PET-OMAD-S (machine-learned potential) gives LuGaO$_{3}$ in P6$_{3}$/mmc, hexagonal a lowest optical phonon at the zone centre (negative if imaginary) of 66.25 cm⁻¹.
DFT (r2SCAN) predicts that InAl$_{2}$BP$_{4}$ in P3m1, trigonal (+1.5% [0001] uniaxial strain, lateral dimensions fixed) has a lowest optical phonon at the zone centre (negative if imaginary) of 59.65 cm⁻¹.
DFT (r2SCAN) gives Al4PAs2Sb in I-42m a lowest optical phonon at the zone centre (negative if imaginary) of 97.83 cm⁻¹.
DFT (PBEsol) gives InBNP in P3m1, trigonal (at a pressure of 4 GPa) a lowest optical phonon at the zone centre (negative if imaginary) of 124.3 cm⁻¹.
DFT (PBE) gives YInN$_{2}$ in P4/mmm, tetragonal a lowest optical phonon at the zone centre (negative if imaginary) of 111.0 cm⁻¹.
SevenNet-l3i5 (machine-learned potential) gives BiRuSc$_{2}$O$_{6}$ in R3, rhombohedral a lowest optical phonon at the zone centre (negative if imaginary) of 95.64 cm⁻¹.
PET-OMAD-S (machine-learned potential) gives Sc$_{6}$CdB$_{2}$Sb in P4/mmm, tetragonal a lowest optical phonon at the zone centre (negative if imaginary) of 76.50 cm⁻¹.
PET-OMat-S (machine-learned potential) predicts that K3Li3Bi2 in P-6m2 has a lowest optical phonon at the zone centre (negative if imaginary) of -71.48 cm⁻¹.
PET-OMat-S+D3(BJ) (machine-learned potential) gives wurtzite ZnO in P6$_{3}$mc, hexagonal (+0.75% [11-20] uniaxial strain) a lowest optical phonon at the zone centre (negative if imaginary) of 95.62 cm⁻¹.
DFT (PBEsol) gives Pb$_{2}$SSe in R-3m, rhombohedral a lowest optical phonon at the zone centre (negative if imaginary) of 54.84 cm⁻¹.
DFT (PBEsol) gives ThS$_{2}$ in Pnma, orthorhombic (using the ThSe$_{2}$ cell parameters) a lowest optical phonon at the zone centre (negative if imaginary) of 20.11 cm⁻¹.
DFT (PBE) gives ScGaN$_{2}$ in R-3m, rhombohedral (-0.5% (0001) biaxial strain) a lowest optical phonon at the zone centre (negative if imaginary) of 127.6 cm⁻¹ and a mean electronic relative permittivity of 9.024.